Calculated properties

Task: estimate the r2SCAN meta-GGA result for WNi2Rh3 in Cmmm.
Answer: resistivity times mean free path along worst axis 11.7 ×10⁻¹⁶ Ω m² and spin polarisation of current 3 %

Task: estimate the r2SCAN meta-GGA result for Mg₂AgN in Cmcm, #63.
Answer: resistivity times mean free path along worst axis 140 ×10⁻¹⁶ Ω m²

Q: What does r2SCAN meta-GGA give for LaYbOs2Si2 in P4mm?
A: The resistivity times mean free path along worst axis is 22.3 ×10⁻¹⁶ Ω m².

Task: estimate the r2SCAN meta-GGA result for ordered BaGa₁.₅Al₂.₅ in Ibam, #72.
Answer: resistivity times mean free path along worst axis 76.7 ×10⁻¹⁶ Ω m²